Computed values

We ran HSE06 hybrid DFT on the barium indium uranium sulfide Ba2InUS6 (P21/c, no. 14) and found that its computed VBM–CBM gap is 2.20 eV.